Cd3Hg3Se2Te4 (space group P3m1, No. 156), Ag-on-Cd substitution (next to 3 Se and 1 Te), substituted fraction x = 1/9 by SevenNet-l3i5+D3(BJ) (machine-learned potential) → substitution energy E_sub 1.02 eV
GaAlB2N4 (space group P3m1), O substituting for N (next to 1 B), 1 in 16 by DFT (r2SCAN) (remark: doubtful: it includes the strain energy of another functional's geometry) → substitution energy E_sub -0.70 eV